C16H15Br3S2 (space group P-1) by r2SCAN+SOC => valence spin splitting 0.00 meV, valence spin splitting coefficient α 0.00 eV Å, conduction spin splitting 0.00 meV, conduction spin splitting coefficient α 0.00 eV Å